1. gaseous GaCl3(CO), name: carbonyltrichlorogallium: binary-encounter-Bethe (BEB) theory on Hartree-Fock orbitals with an ωB97M-V threshold (remark: not checked against measurements) maximum of the total ionization cross section σ_ion(E) for electron collisions 13.7 Å², energy of the electron-impact ionisation cross-section maximum 78 eV
2. an isolated pair of neutral H and P atoms, lowest electronic state found, relative to the separate atoms: scalar-relativistic MP2 (remark: not checked against measurements) E_int at R = 0.6 Å 35.20 eV, E_int at R = 0.7 Å 19.80 eV, E_int at R = 0.8 Å 10.29 eV, E_int at R = 0.9 Å 4.474 eV, E_int at R = 1 Å 0.971 eV, E_int at R = 1.1 Å -1.074 eV
3. gaseous ZrClBr, name: bromochlorozirconium: ωB97M-V//ωB97X-D3(BJ) (remark: not a one-electron transition, so may not be a spectrum's first strong band) energy of the optimised cation relative to the vertically ionised molecule -0.25 eV
4. gas-phase reaction TaF5(PMe3) → TaF5 + PMe3: a collision-limit estimate on ωB97M(2)//PBE0-D3(BJ) (remark: not checked against measurements) log₁₀ of the upper-bound high-pressure-limit rate coefficient in s⁻¹ at 200 °C 3.5, log₁₀ of the upper-bound high-pressure-limit rate coefficient in s⁻¹ at 300 °C 5.9, log₁₀ of the upper-bound high-pressure-limit rate coefficient in s⁻¹ at 400 °C 7.6
5. amorphous In2O3, In atom (bonded to 5 O at 2.09 to 2.19 Å), defect-free, quenched sample 3: r2SCAN meta-GGA (remark: such values missed their lab check, which had only other elements; a learned potential made the glass) ¹¹⁵In quadrupole coupling C_Q (eQV_zz/h) 137 MHz, η_Q 0.40
6. unimolecular decomposition of TaF2Cl3(g) to TaFCl3(g) and F(g): CCSD(T)//ωB97X-D3(BJ) (remark: not checked against measurements) bond dissociation energy at 0 K 5.60 eV
7. amorphous SiO2 with 4.1 OH per nm², reaction O-H* + MoO2Cl2 → O-MoO2Cl* + HCl at a full inhibitor layer of butylphosphonic acid (bound by BuPO3H2 + OH* → PC4H10O3* + H2O; 3.4 per nm²), 1.45 nm² cell, gas at 10 Pa: transition-state theory on HSE06-D3(BJ)//r2SCAN+rVV10 (remark: not checked against measurements; an unconfirmed saddle; one patch of a glass that a learned potential made; the separated products may be too high; the slab has a lower form; with estimated vibrations) log10 of the net rate per site in s⁻¹ at 250 °C, ignoring competing reactions -13.1, log10 of the net rate per site in s⁻¹ at 400 °C, ignoring competing reactions -10.2, log10 of the net rate per site in s⁻¹ at 550 °C, ignoring competing reactions -8.4
8. amorphous InGaZnO4 of low density (5.53 g/cm³), Zn atom (bonded to 4 O; 3.03 Å from the defect) at interstitial H (charge -1; as a hydroxyl; nearest metals Zn at 2.3 Å, Zn at 2.4 Å, Ga at 3.0 Å, In at 3.0 Å and Zn at 3.0 Å): HSE06 on r2SCAN geometries (remark: such values missed their lab check; a learned potential made the glass; metals trap two of the electrons, and in HSE06 such forms are almost never as stable as charge +1; includes a lasting rearrangement of the glass; the sign means little, as η is near 1) ⁶⁷Zn NMR quadrupolar coupling parameter C_Q -30.7 MHz
9. hydrogen interstitial (H_i) in a-In-Ga-Zn-O with In:Ga:Zn = 2:2:1, E_F at CBM, ½H2 as reference state, 168-atom structure no. 5: r2SCAN meta-GGA (remark: a learned potential made the glass; the activation energy is too high, to judge by measurements) E_f + E_m (lowest formation energy, long-range migration barrier), q = +1 -0.04 eV
10. otherwise adsorbate-free Si(001)-(2×1) capped by one monolayer of Ge, reaction SnH2* → Sn* + H2(g) (elimination from an adsorbed fragment; the group's H leaves with one of its own H atoms) bridging the two atoms of one dimer (Ge and Ge), periodic surface cell, 2.36 nm²: rev-vdW-DF2//r2SCAN+rVV10 (remark: not checked against measurements; the surface rearranged as it relaxed) activation barrier from the start of the path 0.77 eV, reverse barrier height with respect to the products in their adsorbed state 0.94 eV
11. BCl3/O-terminated TiN(111), the O filling every site of the would-be next N layer, adsorbed as the whole molecule, 1.08 per square nanometre: r2SCAN+rVV10 (remark: an idealized termination) Bader net charge on the adsorbed molecule or its fragments 0.01 e, adsorbate-induced work-function shift, Δφ 0.01 eV
12. Ge-I, substitutional Au atom, total spin moment of 1 μB in the 0 charge state and 0 μB in the -1 charge state: HSE06 hybrid DFT (remark: the spin is unsure; such energies were too low in their lab check) vertical emission energy for recombination of a conduction band electron with the defect in charge state 0 0.49 eV, E_opt (vertical), electron photoionization to the conduction band from charge -1 0.61 eV, vertical luminescence energy for valence-band hole capture, initial defect charge -1 0.18 eV, vertical absorption energy for exciting a valence band electron to the defect at charge 0 0.30 eV
13. orthorhombic Au3K2 (Immm, no. 71), structure optimized with r2SCAN, axes chosen so that c > b > a: r2SCAN meta-GGA ballistic conductance per unit area across the (111) plane 0.323 ×10¹⁵ S/m²
14. interstitial B at the (211) twin grain boundary in C11b WSi2, areal solute density 1/0.85 nm⁻²: RPBE (remark: not checked against measurements) Rice-Wang change in work of separation per solute atom, solute left in its as-cleaved position (negative if embrittling) -0.35 eV
15. Sc(MeCp)3 adsorbed on Al/Sc-terminated Al3Sc(111): RPBE//rev-vdW-DF2 (remark: the same calculation in rev-vdW-DF2 missed its lab check) adsorption energy ΔE_ads (exothermic negative) -0.14 eV, formation energy relative to Sc(s), CH4(g) and H2(g) 19.09 eV
16. TiI4/Rh(111), clean surface, adsorbed as the whole molecule, 1.01 per square nanometre: rev-vdW-DF2 (remark: partly dissociated, with a bond stretched by over 18%; at best metastable, as a reacted form is lower in r2SCAN+rVV10) min. d(Ti–Rh), adsorbate Ti to surface Rh 2.22 Å